Computed values

According to r2SCAN+rVV10, monoclinic CaH<sub>2</sub>At<sub>2</sub> (space group C2/m) has a hole effective mass along [010] of 0.81 m_0 and a hole effective mass along the a axis of 0.81 m_0.
According to r2SCAN, trigonal neodymium oxysulfide (space group P-3m1) has a hole effective mass in the ab plane of 1.0 m_0 and a hole effective mass along c of 3.4 m_0.